DFT results

Q: What does HISS give for the (V_O + N) complex near the interface of an amorphous Al<sub>2</sub>O<sub>3</sub> layer on ZnO(11-20) (ZnO side of interface 1, d = 0.5 Å) (remark: one site in one model; a metastable level in HSE06; the same calculation in HSE06 missed its lab check)?
A: The trap energy E<sub>T</sub> − E<sub>V</sub> for the +2/+1 transition, with respect to the ZnO valence band is 1.38 eV, the trap energy E<sub>T</sub> − E<sub>V</sub> for the +1/0 transition, with respect to the ZnO valence band is 1.44 eV and the trap energy E<sub>T</sub> − E<sub>V</sub> for the 0/-1 transition, with respect to the ZnO valence band is 1.61 eV.